{"formula": "MgIn", "sg": "I41/a", "case": "(130) surface", "xc": "r²SCAN", "γ_surf [J/m^2]": 0.52}
{"formula": "alpha-nickel sulphide(11-21)", "sg": "No. 194", "xc": "r²SCAN", "remark": "may be polar", "γ_surf [J/m^2]": 0.96}
{"formula": "Co2AlSi2(0001)", "sg": "No. 164", "case": "spin-unpolarized", "xc": "r²SCAN", "γ_surf [J/m^2]": 1.78}
{"formula": "LiAgSn2F10·2H2O(1-11)", "sg": "No. 1", "xc": "r²SCAN", "remark": "perhaps lowered by a distortion", "γ_surf [J/m^2]": 0.26}